Simulation summary

At the r²SCAN level, Cu5Al3 (Cmmm) shows a σ_abs/V for a small spherical nanoparticle in water at λ = 400–700 nm of 12 μm²/μm³ and a σ_abs/V for a small spherical nanoparticle in water at λ = 700–1350 nm of 7.0 μm²/μm³.

According to r²SCAN, Na2PaTiS4 (P2/m) has a plasma energy of 0.37 eV, a √⟨v_F²⟩ of 1.86 ×10⁵ m/s, an electrical resistivity times electron MFP of 715 ×10⁻¹⁶ Ω m², a min. plasma freq. of 0.05 eV, a maximum plasma energy ħω_p of 0.56 eV and a ρ0λ along the best axis of 310 ×10⁻¹⁶ Ω m².